Calculated properties

- 4-atom Ru cluster on TiN(111), with a full layer of O in the places of the next N, and H on one O in three, lowest-energy isomer identified, without surface reaction: DFT (PBEsol) (remark: the same calculation in r2SCAN+rVV10 missed its lab check; rests on an intact structure that is metastable against reacting with the surface; a cluster reacted with the surface in this method; the flat form may be barely stable, or a saddle; its magnetic state differs between methods; an idealized termination) average adatom–adatom binding energy per atom of the cluster, isolated-adatom reference (positive = attractive) 1.45 eV, detachment energy of one atom to an isolated adatom 2.82 eV, formation energy per atom relative to the bulk metal 3.54 eV, E_bind per atom, free-atom reference (positive = stable) 4.23 eV, E_2 + E_2 − EN (adsorbed clusters, N the total number of atoms) 3.87 eV
- Pt3 cluster on freestanding monolayer MoS₂ with one in 16 top S atoms missing, lowest-energy isomer identified, without surface reaction: DFT (PBEsol) (remark: the same calculation in r2SCAN+rVV10 missed its lab check; each separated part has a vacancy of its own) average adatom–adatom binding energy per atom of the cluster, isolated-adatom reference (positive = attractive) -1.03 eV, detachment energy of one atom to an isolated adatom -0.76 eV
- Ru_2/IrO₂(110) (clean surface), lowest-energy isomer identified, without surface reaction: DFT (PBEsol) (remark: the same calculation in r2SCAN+rVV10 missed its lab check; may include a change of the surface itself; the thin slab distorts) average adatom–adatom binding energy per atom of the cluster, isolated-adatom reference (positive = attractive) 0.92 eV, detachment energy of one atom to an isolated adatom 1.84 eV
- Mo_6/MgO(100) (clean surface), lowest-energy isomer identified, without surface reaction: r²SCAN+rVV10 (remark: this method missed its lab check) average adatom–adatom binding energy per atom of the cluster, isolated-adatom reference (positive = attractive) 2.55 eV, detachment energy of one atom to an isolated adatom 3.52 eV, formation energy per atom relative to the bulk metal 2.80 eV, E_bind per atom, free-atom reference (positive = stable) 3.19 eV, E_4 + E_2 − EN (adsorbed clusters, N the total number of atoms) 3.71 eV, E_3 + E_3 − EN (adsorbed clusters, N the total number of atoms) 5.34 eV
- a 5-atom Al cluster on bare GaN(10-10), lowest form found, unreacted with the surface: DFT (PBEsol) (remark: the same calculation in r2SCAN+rVV10 missed its lab check) average adatom–adatom binding energy per atom of the cluster, isolated-adatom reference (positive = attractive) 0.75 eV, detachment energy of one atom to an isolated adatom 1.01 eV, formation energy per atom relative to the bulk metal 0.11 eV, E_bind per atom, free-atom reference (positive = stable) 3.70 eV, E_3 + E_2 − EN (adsorbed clusters, N the total number of atoms) 1.37 eV
- Rh_4 supported on α-cristobalite SiO₂(101) with Si-CH₃ groups at a coverage of 4.9 nm⁻², lowest-energy isomer identified, without surface reaction: rev-vdW-DF2 (remark: the same calculation in r2SCAN+rVV10 missed its lab check; an atom lies within the surface; rests on an intact structure that is metastable against reacting with the surface) average adatom–adatom binding energy per atom of the cluster, isolated-adatom reference (positive = attractive) 1.48 eV, detachment energy of one atom to an isolated adatom 2.99 eV
- 3-atom Ru cluster on the Ta(110) surface, lowest-energy isomer identified, without surface reaction: DFT (PBEsol) (remark: the same calculation in r2SCAN+rVV10 missed its lab check) average adatom–adatom binding energy per atom of the cluster, isolated-adatom reference (positive = attractive) -0.07 eV, detachment energy of one atom to an isolated adatom -0.02 eV, formation energy per atom relative to the bulk metal 0.11 eV, E_bind per atom, free-atom reference (positive = stable) 7.66 eV
- 4-atom In cluster on bare NiSi(010), in the setting Pnma, whose b is the shortest axis, lowest-energy isomer identified, without surface reaction: RPBE (remark: the same calculation in r2SCAN+rVV10 missed its lab check; a larger cell may hold a lower, longer shape; the thin slab distorts; the surface is metastable, as it has a lower form) average adatom–adatom binding energy per atom of the cluster, isolated-adatom reference (positive = attractive) -0.15 eV, detachment energy of one atom to an isolated adatom -0.38 eV, E_bind per atom, free-atom reference (positive = stable) 2.47 eV, E_2 + E_2 − EN (adsorbed clusters, N the total number of atoms) -0.34 eV
- 3-atom Sb cluster on the Ru(0001) surface, lowest-energy isomer identified, without surface reaction: r²SCAN+rVV10 (remark: this method missed its lab check) average adatom–adatom binding energy per atom of the cluster, isolated-adatom reference (positive = attractive) 0.04 eV, detachment energy of one atom to an isolated adatom 0.09 eV, E_bind per atom, free-atom reference (positive = stable) 4.75 eV
- 6-atom Al cluster on the Cu(100) surface, lowest-energy isomer identified, without surface reaction: r²SCAN+rVV10 (remark: this method missed its lab check; a larger cell may hold a lower, longer shape) average adatom–adatom binding energy per atom of the cluster, isolated-adatom reference (positive = attractive) 0.27 eV, detachment energy of one atom to an isolated adatom 0.56 eV, formation energy per atom relative to the bulk metal -0.32 eV, E_bind per atom, free-atom reference (positive = stable) 4.06 eV, E_4 + E_2 − EN (adsorbed clusters, N the total number of atoms) 0.59 eV, E_3 + E_3 − EN (adsorbed clusters, N the total number of atoms) 0.84 eV
- Ru_3 cluster on NH₂/H-terminated Si(100)-(2×1) (one NH₂ and one H per dimer, all NH₂ on the same side of the dimer row), lowest-energy configuration found, surface reaction allowed: r²SCAN+rVV10 (remark: this method missed its lab check; may include a change of the surface itself; an atom lies within the surface; it reacts with the surface, and a lower structure may well be missing) average adatom–adatom binding energy per atom of the cluster, isolated-adatom reference (positive = attractive) 0.48 eV, formation energy per atom relative to the bulk metal 1.17 eV, E_bind per atom, free-atom reference (positive = stable) 5.50 eV
- Ag_3 cluster on monolayer WSe₂, lowest-energy isomer identified, without surface reaction: r²SCAN+rVV10 (remark: this method missed its lab check) average adatom–adatom binding energy per atom of the cluster, isolated-adatom reference (positive = attractive) 0.76 eV, detachment energy of one atom to an isolated adatom 1.10 eV, formation energy per atom relative to the bulk metal 1.70 eV, E_bind per atom, free-atom reference (positive = stable) 1.47 eV
- 5-atom W cluster on bare WC(0001), ending in W, lowest-energy isomer identified, without surface reaction: RPBE (remark: the same calculation in r2SCAN+rVV10 missed its lab check) average adatom–adatom binding energy per atom of the cluster, isolated-adatom reference (positive = attractive) 0.60 eV, detachment energy of one atom to an isolated adatom 0.41 eV, formation energy per atom relative to the bulk metal 1.40 eV, E_bind per atom, free-atom reference (positive = stable) 6.26 eV, E_3 + E_2 − EN (adsorbed clusters, N the total number of atoms) 1.57 eV
- a 5-atom Cu cluster on Mo(110), lowest form found, unreacted with the surface: RPBE (remark: the same calculation in r2SCAN+rVV10 missed its lab check) average adatom–adatom binding energy per atom of the cluster, isolated-adatom reference (positive = attractive) 0.18 eV, detachment energy of one atom to an isolated adatom 0.27 eV, formation energy per atom relative to the bulk metal -0.09 eV, E_bind per atom, free-atom reference (positive = stable) 3.13 eV, E_3 + E_2 − EN (adsorbed clusters, N the total number of atoms) 0.38 eV
- 2-atom Co cluster on chlorinated monoclinic HfO2(-111), with 2.3 terminal Cl and 6.9 bridging Cl per nm², lowest-energy configuration found, surface reaction allowed: rev-vdW-DF2 (remark: the same calculation in r2SCAN+rVV10 missed its lab check; it reacts with the surface, and a lower structure may well be missing) average adatom–adatom binding energy per atom of the cluster, isolated-adatom reference (positive = attractive) 0.93 eV, formation energy per atom relative to the bulk metal 1.92 eV, E_bind per atom, free-atom reference (positive = stable) 3.25 eV
- Ta4 cluster adsorbed on clean alpha-Al₂O₃(0001), lowest-energy isomer identified, without surface reaction: DFT (PBEsol) (remark: the same calculation in r2SCAN+rVV10 missed its lab check; the flat form isn't level) average adatom–adatom binding energy per atom of the cluster, isolated-adatom reference (positive = attractive) 2.23 eV, detachment energy of one atom to an isolated adatom 3.24 eV, formation energy per atom relative to the bulk metal 2.65 eV, E_bind per atom, free-atom reference (positive = stable) 6.29 eV, E_2 + E_2 − EN (adsorbed clusters, N the total number of atoms) 4.48 eV
- supported Pt_6 cluster on bare β-phase Mo₂N(001), lowest-energy isomer identified, without surface reaction: r²SCAN+rVV10 (remark: this method missed its lab check; the slab's magnetism may be an artefact) average adatom–adatom binding energy per atom of the cluster, isolated-adatom reference (positive = attractive) 0.02 eV, detachment energy of one atom to an isolated adatom -0.01 eV, formation energy per atom relative to the bulk metal -0.04 eV, E_bind per atom, free-atom reference (positive = stable) 6.15 eV
- Sn_5 on tetragonal W₂N (β-Mo₂N type), clean (001) surface, lowest-energy isomer identified, without surface reaction: RPBE (remark: the same calculation in r2SCAN+rVV10 missed its lab check; the surface is metastable, as it has a lower form; the flat form isn't level) average adatom–adatom binding energy per atom of the cluster, isolated-adatom reference (positive = attractive) -0.24 eV, detachment energy of one atom to an isolated adatom -0.21 eV, E_bind per atom, free-atom reference (positive = stable) 3.69 eV, E_3 + E_2 − EN (adsorbed clusters, N the total number of atoms) 0.52 eV
- 4-atom Ni cluster on the Rh(111) surface, lowest-energy isomer identified, without surface reaction: r²SCAN+rVV10 (remark: this method missed its lab check; the slab's magnetism may be an artefact) average adatom–adatom binding energy per atom of the cluster, isolated-adatom reference (positive = attractive) 0.38 eV, detachment energy of one atom to an isolated adatom 0.46 eV, formation energy per atom relative to the bulk metal 0.70 eV, E_bind per atom, free-atom reference (positive = stable) 4.15 eV, E_2 + E_2 − EN (adsorbed clusters, N the total number of atoms) 0.95 eV
- In_5 supported on single-layer h-BN, lowest-energy isomer identified, without surface reaction: DFT (PBEsol) (remark: the same calculation in r2SCAN+rVV10 missed its lab check) average adatom–adatom binding energy per atom of the cluster, isolated-adatom reference (positive = attractive) 1.35 eV, detachment energy of one atom to an isolated adatom 1.83 eV, E_bind per atom, free-atom reference (positive = stable) 1.57 eV, E_3 + E_2 − EN (adsorbed clusters, N the total number of atoms) 2.49 eV
- 4-atom Cu cluster on the β-Si₃N₄(10-10) surface with NH₂ and NH groups at 4.5 and 4.5 per nm², respectively, lowest-energy isomer identified, without surface reaction: DFT (PBEsol) (remark: the same calculation in r2SCAN+rVV10 missed its lab check; may include a change of the surface itself) average adatom–adatom binding energy per atom of the cluster, isolated-adatom reference (positive = attractive) 1.31 eV, detachment energy of one atom to an isolated adatom 1.78 eV, formation energy per atom relative to the bulk metal 1.63 eV, E_bind per atom, free-atom reference (positive = stable) 2.45 eV, E_2 + E_2 − EN (adsorbed clusters, N the total number of atoms) 0.86 eV
- W_2/AlN(10-10) (clean surface), lowest-energy isomer identified, without surface reaction: rev-vdW-DF2 (remark: the same calculation in r2SCAN+rVV10 missed its lab check) average adatom–adatom binding energy per atom of the cluster, isolated-adatom reference (positive = attractive) 1.64 eV, detachment energy of one atom to an isolated adatom 3.28 eV, formation energy per atom relative to the bulk metal 3.34 eV, E_bind per atom, free-atom reference (positive = stable) 5.39 eV
- a 6-atom Co cluster on monolayer WS2, lowest form found, unreacted with the surface: HSE06+D3(BJ)//r²SCAN+rVV10 (remark: the same calculation in r2SCAN+rVV10 missed its lab check; rests on an intact structure that is metastable against reacting with the surface) average adatom–adatom binding energy per atom of the cluster, isolated-adatom reference (positive = attractive) 0.89 eV, E_bind per atom, free-atom reference (positive = stable) 2.10 eV, E_4 + E_2 − EN (adsorbed clusters, N the total number of atoms) 2.41 eV
- Cu_4/RuO₂(110) (clean surface), lowest-energy isomer identified, without surface reaction: DFT (PBEsol) (remark: the same calculation in r2SCAN+rVV10 missed its lab check; the slab's magnetism may be an artefact) average adatom–adatom binding energy per atom of the cluster, isolated-adatom reference (positive = attractive) 0.89 eV, detachment energy of one atom to an isolated adatom 1.45 eV, formation energy per atom relative to the bulk metal 0.73 eV, E_bind per atom, free-atom reference (positive = stable) 3.35 eV, E_2 + E_2 − EN (adsorbed clusters, N the total number of atoms) 0.61 eV
- Ru_6/TiC(100) (clean surface), lowest-energy isomer identified, without surface reaction: RPBE (remark: the same calculation in r2SCAN+rVV10 missed its lab check) average adatom–adatom binding energy per atom of the cluster, isolated-adatom reference (positive = attractive) 1.13 eV, detachment energy of one atom to an isolated adatom 2.11 eV, formation energy per atom relative to the bulk metal 1.09 eV, E_bind per atom, free-atom reference (positive = stable) 4.89 eV
- copper cluster (n = 3) on a graphene support, lowest-energy isomer identified, without surface reaction: rev-vdW-DF2 (remark: the same calculation in r2SCAN+rVV10 missed its lab check) average adatom–adatom binding energy per atom of the cluster, isolated-adatom reference (positive = attractive) 1.21 eV, detachment energy of one atom to an isolated adatom 1.41 eV, formation energy per atom relative to the bulk metal 1.99 eV, E_bind per atom, free-atom reference (positive = stable) 1.61 eV
- a 4-atom Al cluster on Ag(111), lowest form found, unreacted with the surface: RPBE (remark: the same calculation in r2SCAN+rVV10 missed its lab check) average adatom–adatom binding energy per atom of the cluster, isolated-adatom reference (positive = attractive) 0.60 eV, detachment energy of one atom to an isolated adatom 0.97 eV, formation energy per atom relative to the bulk metal 0.53 eV, E_bind per atom, free-atom reference (positive = stable) 2.63 eV, E_2 + E_2 − EN (adsorbed clusters, N the total number of atoms) 1.12 eV
- 2-atom Al cluster on the Ir(111) surface, lowest-energy isomer identified, without surface reaction: r²SCAN+rVV10 (remark: this method missed its lab check) average adatom–adatom binding energy per atom of the cluster, isolated-adatom reference (positive = attractive) 0.03 eV, detachment energy of one atom to an isolated adatom 0.05 eV, formation energy per atom relative to the bulk metal -1.05 eV, E_bind per atom, free-atom reference (positive = stable) 4.79 eV
- a 2-atom Mo cluster on bare rutile TiO2(110), lowest form found, unreacted with the surface: HSE06+D3(BJ)//r²SCAN+rVV10 (remark: the same calculation in r2SCAN+rVV10 missed its lab check; the program warned about an electronic state; depends on the slab's thickness) average adatom–adatom binding energy per atom of the cluster, isolated-adatom reference (positive = attractive) 0.90 eV, detachment energy of one atom to an isolated adatom 1.80 eV, E_bind per atom, free-atom reference (positive = stable) 3.13 eV
- 2-atom Cu cluster on the W(110) surface, lowest-energy isomer identified, without surface reaction: RPBE (remark: the same calculation in r2SCAN+rVV10 missed its lab check) average adatom–adatom binding energy per atom of the cluster, isolated-adatom reference (positive = attractive) 0.07 eV, detachment energy of one atom to an isolated adatom 0.13 eV, formation energy per atom relative to the bulk metal -0.10 eV, E_bind per atom, free-atom reference (positive = stable) 3.14 eV
- a 2-atom Ru cluster on bare wurtzite ZnO(10-10), lowest form found, unreacted with the surface: r²SCAN+rVV10 (remark: this method missed its lab check; rests on an intact structure that is metastable against reacting with the surface) average adatom–adatom binding energy per atom of the cluster, isolated-adatom reference (positive = attractive) 1.08 eV, detachment energy of one atom to an isolated adatom 2.17 eV, formation energy per atom relative to the bulk metal 3.24 eV, E_bind per atom, free-atom reference (positive = stable) 3.43 eV
- Al_3 on ML 1T-PtSe₂, lowest-energy isomer identified, without surface reaction: DFT (PBEsol) (remark: the same calculation in r2SCAN+rVV10 missed its lab check; rests on an intact structure that is metastable against reacting with the surface; the flat form isn't level) average adatom–adatom binding energy per atom of the cluster, isolated-adatom reference (positive = attractive) 0.25 eV, detachment energy of one atom to an isolated adatom 0.57 eV, formation energy per atom relative to the bulk metal 1.31 eV, E_bind per atom, free-atom reference (positive = stable) 2.50 eV